Computed values

- D022 Ga3Hf [I4/mmm, no. 139]: r2SCAN+SOC DOS near E_F (about ±0.4 eV) 0.253 states/eV per atom